Simulation summary

Calculations on a neutral Se vacancy (site 1 of 3) in Sc6PtSe5 (C2/m) (36-atom cell, from the pure elements) with MACE-MPA-0 (machine-learned potential) yield a defect formation energy of 3.81 eV.
With r²SCAN, we obtain for the Vac_Zn[0] defect in hexagonal Zn₃Co₂Sc₃ (P6̄2m) (24-atom cell, from the pure elements) a defect formation energy of 1.26 eV.